With rev-vdW-DF2, we obtain for a neutral boron interstitial defect (B_i) in monoclinic Zr5NbC6 (C2/m, monoclinic) (36-atom cell, from the pure elements) (remark: doubtful: it includes the strain energy of another functional's geometry) a ΔE_f of 2.27 eV. Calculations on a neutral zirconium-site vacancy (V_Zr) (8-fold site) in tetragonal Zr3SiO8 (I-42m, tetragonal) (24-atom cell, from the pure elements) with DFT (r2SCAN) yield a ΔE_f of 18.19 eV. With SevenNet-l3i5+D3(BJ) (machine-learned potential), we obtain for a neutral fluorine interstitial defect (F_i) in orthorhombic Ga5AlN6 (Pmm2, orthorhombic) (48-atom cell, from the pure elements) a ΔE_f of -0.08 eV. With SevenNet-0 (machine-learned potential), we obtain for a neutral oxygen-site vacancy (V_O) (site 3 of 4) in monoclinic MgZrNb2O8 (P2, monoclinic) (48-atom cell, from the pure elements) a ΔE_f of 4.86 eV. Calculations on a neutral aluminum-site vacancy (V_Al) in tetragonal Mg4AlSn (P4/mmm, tetragonal) (24-atom cell, from the pure elements) with DFT-PBEsol yield a ΔE_f of 0.61 eV. Calculations on a neutral selenium-site vacancy (V_Se) (site 1 of 4) in a sheet of Pt3Se4Te2 (27-atom cell, from the pure elements) with PET-OMat-S (machine-learned potential) yield a ΔE_f of 1.70 eV. Calculations on a neutral tin-site vacancy (V_Sn) (4-fold site) in trigonal PdAu3In3Sn3 (P3m1, trigonal) (30-atom cell, from the pure elements) with DFT (r2SCAN) yield a ΔE_f of 1.00 eV. Calculations on a neutral germanium-site vacancy (v_Ge) (next to 4 Ta, 4 V and 1 Zr) in tetragonal ZrTaV2Ge2 (P4mm, tetragonal) (24-atom cell, from the pure elements) with DFT (r2SCAN) yield a ΔE_f of 4.09 eV.